DFT results

According to PBEsol, GeSn2 [P3m1, trigonal] (under uniaxial strain of +4.5% in the [0001] direction) (remark: without LO-TO splitting) has a highest phonon wavenumber at q = 0 (without LO–TO splitting) of 211 cm-1.